{"formula": "Pd", "sg": "Fm-3m, cubic", "case": "bound vacancy–chlorine pair, Cl coordinated by 12 Pd", "xc": "DFT-r2SCAN", "remark": "run without spin, though r2SCAN would give the crystal moments", "shortest Cl-Pd distance [Å]": 2.48, "distance of Cl from the nearest ideal Pd site (a vacated one) [Å]": 0.45}